Within r2SCAN+rVV10, BaAu2GeSe3S (P1) is found to have a mean on site force constant (Ba) of 45 N/m, a mean on site force constant (Au) of 108 N/m, a mean on site force constant (Ge) of 217 N/m, a mean on site force constant (Se) of 127 N/m and a mean on site force constant (S) of 132 N/m.
Sc₄Zr₃O₁₂ (scandium zirconate) (#2) was studied in r2SCAN, where its rms displacement along one axis at 0 K (Sc) equals 0.042 Å, its rms displacement along one axis at 0 K (Zr) equals 0.033 Å and its rms displacement along one axis at 0 K (O) equals 0.055 Å.
ordered InAs₀.₅P₀.₅ (#115) was studied in HSE06 + SOC, where its undoped conductivity over relaxation time (600 K) equals 0.0012 ×10¹⁸ per Ω m s and its undoped conductivity over relaxation time (900 K) equals 0.031 ×10¹⁸ per Ω m s.
KInBr₃ (#147) was studied in r2SCAN+rVV10 and r2SCAN, where its electron Frohlich coupling equals 4.09, its electron polaron binding equals 73 meV, its electron polaron mass equals 2.4 m_e, its hole Frohlich coupling equals 7.59 and its mean longitudinal polar phonon equals 17 meV.